{"formula": "NiZnAl4", "sg": "I4/mcm, No. 140", "xc": "r2SCAN meta-GGA", "theoretical density [g/cm3]": 4.28, "formation energy with respect to competing phases [meV/atom]": 29, "cohesive energy [eV atom⁻¹]": 3.66, "density of states at the Fermi energy [per eV per atom]": 0.30}
{"formula": "Sc3ZnC", "sg": "Imma, No. 74", "xc": "r2SCAN meta-GGA", "theoretical density [g/cm3]": 3.94, "formation energy with respect to competing phases [meV/atom]": -17, "cohesive energy [eV atom⁻¹]": 4.76, "density of states at the Fermi energy [per eV per atom]": 0.85}
{"formula": "ScZrGe4", "sg": "Amm2, No. 38", "xc": "r2SCAN meta-GGA", "theoretical density [g/cm3]": 6.45, "formation energy with respect to competing phases [meV/atom]": -1, "cohesive energy [eV atom⁻¹]": 4.82, "density of states at the Fermi energy [per eV per atom]": 0.27}
{"formula": "Sr2ZnS3", "sg": "Pnma, No. 62", "xc": "r2SCAN+rVV10", "theoretical density [g/cm3]": 4.00, "formation energy with respect to competing phases [meV/atom]": 29, "cohesive energy [eV atom⁻¹]": 4.41}
{"formula": "AgTa2Te4", "sg": "Pm, No. 6", "xc": "r2SCAN+rVV10", "theoretical density [g/cm3]": 9.06, "formation energy with respect to competing phases [meV/atom]": 24, "cohesive energy [eV atom⁻¹]": 4.61, "density of states at the Fermi energy [per eV per atom]": 0.39}
{"formula": "CdS", "sg": "P6_3mc, No. 186", "lab value": "CdS (phase not stated): cohesive energy 132 kcal/mol (four-coordinate structure); CdS (wurtzite, zincblende): density 4.82 g/cm³ (300 K)", "xc": "r2SCAN meta-GGA", "theoretical density [g/cm3]": 4.72, "formation energy with respect to competing phases [meV/atom]": -414, "cohesive energy [eV atom⁻¹]": 2.82}
{"formula": "In2SiO5", "sg": "I4_1/amd, No. 141", "xc": "r2SCAN meta-GGA", "theoretical density [g/cm3]": 5.36, "formation energy with respect to competing phases [meV/atom]": 64, "cohesive energy [eV atom⁻¹]": 5.18}
{"formula": "Cd2ZnSe3", "sg": "Cmc21", "xc": "r2SCAN meta-GGA", "theoretical density [g/cm3]": 5.48, "formation energy with respect to competing phases [meV/atom]": 4, "cohesive energy [eV atom⁻¹]": 2.66}
{"formula": "MgIrIn2", "sg": "Cmcm, No. 63", "xc": "r2SCAN meta-GGA", "theoretical density [g/cm3]": 9.15, "formation energy with respect to competing phases [meV/atom]": 17, "cohesive energy [eV atom⁻¹]": 3.72, "density of states at the Fermi energy [per eV per atom]": 0.34}
{"formula": "Ba2SiTe4", "sg": "P2_1/m, No. 11", "lab value": "density 5.2 g/cm³ (monoclinic, calculated from lattice parameters, X-ray)", "xc": "r2SCAN+rVV10", "theoretical density [g/cm3]": 5.20, "formation energy with respect to competing phases [meV/atom]": 3, "cohesive energy [eV atom⁻¹]": 4.04}
{"formula": "ordered Mg0.5Cd0.5Se", "sg": "Pna2_1, No. 33", "xc": "r2SCAN+rVV10", "theoretical density [g/cm3]": 4.51, "formation energy with respect to competing phases [meV/atom]": 9, "cohesive energy [eV atom⁻¹]": 3.22}
{"formula": "ordered Hg0.2Cd0.8S", "sg": "R3m, No. 160", "lab value": "Hg0.2Cd0.8S (phase not stated): density 5.492 g/cm³ (orthorhombic, calculated from X-ray cell)", "xc": "r2SCAN meta-GGA", "theoretical density [g/cm3]": 5.28, "formation energy with respect to competing phases [meV/atom]": 10, "cohesive energy [eV atom⁻¹]": 2.64}